Calculated properties

Within LAK, tetragonal BaP₂Rh₂ [I4/mmm] (r²SCAN geometry) is found to have a (ρ₀λ)_a, constant mean free path of 11.9 ×10⁻¹⁶ Ω m², a product of bulk resistivity and electron mean free path for current along c, with constant mean free path of 19.5 ×10⁻¹⁶ Ω m² and a ρ×λ figure of merit (constant mean free path, from the isotropic average of the conductivity tensor) of 13.6 ×10⁻¹⁶ Ω m².
Within GGA-PBEsol, BaTl4 [C2/m] (r2SCAN structure, axes b < c < a) is found to have a ρ×λ figure of merit (constant mean free path, from the isotropic average of the conductivity tensor) of 26.4 ×10⁻¹⁶ Ω m².
permingeatite (Cu₃SbSe₄) (r²SCAN geometry) was studied in HSE06 (remark: its Fermi surface is small, so slight doping could change this greatly), where its (ρ₀λ)_a, constant mean free path equals 433 ×10⁻¹⁶ Ω m², its product of bulk resistivity and electron mean free path for current along c, with constant mean free path equals 513 ×10⁻¹⁶ Ω m² and its ρ×λ figure of merit (constant mean free path, from the isotropic average of the conductivity tensor) equals 457 ×10⁻¹⁶ Ω m².
Within HSE06, hexagonal Ga₂Mg [P6₃/mmc] (r²SCAN geometry) is found to have a (ρ₀λ)_a, constant mean free path of 15.0 ×10⁻¹⁶ Ω m², a product of bulk resistivity and electron mean free path for current along c, with constant mean free path of 21.2 ×10⁻¹⁶ Ω m² and a ρ×λ figure of merit (constant mean free path, from the isotropic average of the conductivity tensor) of 16.6 ×10⁻¹⁶ Ω m².
Within r2SCAN+SOC, orthorhombic AuCaSn [Imm2] (r2SCAN-optimized geometry with lattice parameters a < b < c) is found to have a (ρ₀λ)_a, constant mean free path of 34.0 ×10⁻¹⁶ Ω m², a ρλ along the b axis at constant λ of 18.7 ×10⁻¹⁶ Ω m², a product of bulk resistivity and electron mean free path for current along c, with constant mean free path of 39.0 ×10⁻¹⁶ Ω m² and a ρ×λ figure of merit (constant mean free path, from the isotropic average of the conductivity tensor) of 27.6 ×10⁻¹⁶ Ω m².
Within r2SCAN+SOC, orthorhombic Ge₃LuNi [Cmmm] (DFT-r2SCAN optimised structure, c0 < a0 < b0) is found to have a (ρ₀λ)_a, constant mean free path of 15.3 ×10⁻¹⁶ Ω m², a ρλ along the b axis at constant λ of 54.4 ×10⁻¹⁶ Ω m², a product of bulk resistivity and electron mean free path for current along c, with constant mean free path of 16.4 ×10⁻¹⁶ Ω m² and a ρ×λ figure of merit (constant mean free path, from the isotropic average of the conductivity tensor) of 20.7 ×10⁻¹⁶ Ω m².
Within GGA-PBEsol, hexagonal AgPbY [P6̄2m] (r²SCAN geometry) is found to have a (ρ₀λ)_a, constant mean free path of 128 ×10⁻¹⁶ Ω m², a product of bulk resistivity and electron mean free path for current along c, with constant mean free path of 52.4 ×10⁻¹⁶ Ω m² and a ρ×λ figure of merit (constant mean free path, from the isotropic average of the conductivity tensor) of 86.5 ×10⁻¹⁶ Ω m².
Within r2SCAN+SOC, hexagonal Pt₂Sn₃ [P6₃/mmc] (r²SCAN geometry) is found to have a (ρ₀λ)_a, constant mean free path of 12.3 ×10⁻¹⁶ Ω m², a product of bulk resistivity and electron mean free path for current along c, with constant mean free path of 40.2 ×10⁻¹⁶ Ω m² and a ρ×λ figure of merit (constant mean free path, from the isotropic average of the conductivity tensor) of 16.0 ×10⁻¹⁶ Ω m².
SrAu5 [P6/mmm] was studied in HSE06 (remark: not checked against measurements), where its (ρ₀λ)_a, constant mean free path equals 17.2 ×10⁻¹⁶ Ω m², its product of bulk resistivity and electron mean free path for current along c, with constant mean free path equals 8.87 ×10⁻¹⁶ Ω m² and its ρλ averaged over directions at constant λ equals 13.1 ×10⁻¹⁶ Ω m².
Within LAK, tetragonal CuHf₄P [P4/mcc] (r²SCAN geometry) is found to have a (ρ₀λ)_a, constant mean free path of 18.6 ×10⁻¹⁶ Ω m², a product of bulk resistivity and electron mean free path for current along c, with constant mean free path of 12.2 ×10⁻¹⁶ Ω m² and a ρ×λ figure of merit (constant mean free path, from the isotropic average of the conductivity tensor) of 15.8 ×10⁻¹⁶ Ω m².
WC-type zirconium monotelluride (r²SCAN geometry) was studied in GGA-PBEsol (remark: its Fermi surface is small, so slight doping could change this greatly), where its (ρ₀λ)_a, constant mean free path equals 177 ×10⁻¹⁶ Ω m², its product of bulk resistivity and electron mean free path for current along c, with constant mean free path equals 150 ×10⁻¹⁶ Ω m² and its ρ×λ figure of merit (constant mean free path, from the isotropic average of the conductivity tensor) equals 167 ×10⁻¹⁶ Ω m².
cubic AuBe₅ [F4̄3m] (r²SCAN geometry) was studied in HSE06, where its ρ₀λ product (constant mean free path approximation) equals 13.4 ×10⁻¹⁶ Ω m².